{"formula": "hydroxylated (0001) surface of α-quartz SiO₂ with 9.7 geminal silanol groups nm⁻²", "case": "etch step (*O)SiF3 + HCl(g) → *OH + SiClF3(g) (HCl breaking the last Si-O back bond; once the site has reacted with 1 HF), A = 1.44 nm² per surface cell", "xc": "ωB97M-V//r2SCAN+rVV10 with a CCSD(T) cluster correction", "remark": "r2SCAN+rVV10 missed its lab check on barriers", "activation barrier relative to the adsorbed state [eV]": 1.70, "apparent activation barrier relative to the separated reactants [eV]": 1.50, "reverse activation barrier relative to the adsorbed products [eV]": 1.54, "overall barrier including desorption (largest rise from any state to a later one) [eV]": 1.70}
{"formula": "otherwise clean Si(001)-2×1 under −3.0% in-plane strain", "case": "reaction H* + H* → H2(g) (recombinative desorption) at neighbouring atoms of two dimers in one row (Si-H and Si-H), lateral cell area of 2.22 nm²", "xc": "RPBE//r2SCAN+rVV10", "remark": "r2SCAN+rVV10 missed its lab check on barriers; a state with two lone dangling bonds may have a lower, spin-polarized form", "reaction barrier [eV]": 1.66, "E_a,rev (from adsorbed products) [eV]": 0.44}
{"formula": "(100) surface of Si₀.₅Ge₀.₅ in the 2×1 reconstruction with one Cl at each end of every dimer", "case": "etch step (*Ge)2(*GeCl)SiCl + HCl(g) → (*Ge)2SiCl2 + *GeHCl (HCl breaking the Si-Ge dimer bond), Si site with initial bond lengths Si-Cl 2.04 Å and Si-Ge 2.38, 2.39, 2.46 Å, breaking the 2.46 Å bond, 1.22 nm² cell", "xc": "HSE06-D3(BJ)//r2SCAN+rVV10 with a ωB97M-V cluster correction", "remark": "r2SCAN+rVV10 missed its lab check on barriers; one random arrangement of the alloy", "activation barrier relative to the adsorbed reactants [eV]": 1.91, "transition state energy E_TS referenced to the free reactants [eV]": 1.75, "reverse activation barrier [eV]": 1.92, "overall forward barrier (maximum energy rise between any two states in reaction order) [eV]": 1.91}